Task: estimate the rVV10 result for the FeB-type hafnium monosilicide(100) surface (10.2 Å film).
Answer: E_vac − EF 3.19 eV

Q: What does LDA give for a sheet of TiS2 (remark: doubtful)?
A: The E_vac − EF is 5.98 eV.

Task: estimate the vdW-DF-C09 result for a (001) film of Pt2GeSi (about 11 Å thick (on the ordered crystal's own axes), with C for the outermost Si).
Answer: E_vac − EF 4.46 eV

Q: What does LDA give for a neutral antimony-on-germanium antisite in a sheet of GeSb₂Se₂Te₂ (28-atom cell) (remark: doubtful)?
A: The E_vac − EF is 4.21 eV.

Q: What does PBEsol give for the ordered In₀.₂Al₀.₈(110) surface in I4/mmm (8.5 Å film)?
A: The E_vac − EF is 4.18 eV.

As measured, Au (fcc, Fm-3m) has a work function of 5.2 eV (single crystal, (110) face).
Q: What does PBE+rVV10L give for the (110) surface of Au in Im-3m (6.9 Å film)?
A: The E_vac − EF is 5.23 eV.

Task: estimate the PBE+D3(BJ) result for a two-dimensional (2D) nanosheet of MoSeTe in Pm (1 layer) (remark: doubtful).
Answer: E_vac − EF 4.62 eV

Q: What does LDA give for the Heusler MnNi₂Sn(110) surface (4.3 Å film)?
A: The E_vac − EF is 4.47 eV.

Task: estimate the PBEsol result for the molybdenum monophosphide(112̄0) surface in P6̄m2 (6.4 Å film).
Answer: E_vac − EF 4.60 eV

Task: estimate the r2SCAN result for the cubic trisodium bismuthide(110) surface (8.1 Å film).
Answer: E_vac − EF 3.64 eV

Task: estimate the PBE result for the (10-10) surface of TiMoN2 in P-3m1 (4.9 Å film).
Answer: E_vac − EF 4.38 eV

Q: What does r2SCAN give for the NbO₄Ti(010) surface in Cmmm (13.5 Å film)?
A: The E_vac − EF is 4.29 eV.

Q: What does WC give for a (010) film of PtNiGeSi (about 12 Å thick, with Ru for the outermost Pt)?
A: The E_vac − EF is 4.47 eV.

Task: estimate the rev-vdW-DF2 result for a two-dimensional (2D) nanosheet of Br₄CoNi in C2/m (2 layers).
Answer: E_vac − EF 6.02 eV

Task: estimate the LDA result for the (001) surface of HfTiN2 in Pmmn (10.5 Å film).
Answer: E_vac − EF 3.26 eV

Q: What does LDA give for the MnP-type platinum monogermanide(001) surface in Pnma (6.2 Å film)?
A: The E_vac − EF is 4.87 eV.

Task: estimate the r²SCAN+SOC result for the (11-20) surface of MoRu in P-6m2 (5.5 Å film).
Answer: E_vac − EF 4.36 eV

Task: estimate the PBE+D3(BJ) result for a two-dimensional (2D) nanosheet of NbSe₄W in C2/m (1 layer).
Answer: E_vac − EF 5.33 eV

Q: What does PBEsol give for the C₃HfTa₂(001) surface in Immm (19.2 Å film)?
A: The E_vac − EF is 4.31 eV.

Task: estimate the r²SCAN+D3(BJ) result for a two-dimensional (2D) nanosheet of ordered W₀.₅Mo₀.₅Te₂ in Pmn2₁ (1 layer).
Answer: E_vac − EF 4.62 eV

Experiment gives MoSi2 (I4/mmm) a work function of 4.73 eV.
Q: What does PBE give for the α-moly disilicide(001) surface in I4/mmm (3.9 Å film)?
A: The E_vac − EF is 4.38 eV.

Task: estimate the PBEsol result for the (10-10) surface of MnPdGe in P-62m (4.1 Å film).
Answer: E_vac − EF 4.51 eV

Task: estimate the optB88-vdW result for the (100) surface of Si5C2Ge3 in I-4m2 (3.6 Å film).
Answer: E_vac − EF 4.49 eV

Task: estimate the vdW-DF-cx result for the FeNi(112̄0) surface in P6̄m2 (8.8 Å film).
Answer: E_vac − EF 4.03 eV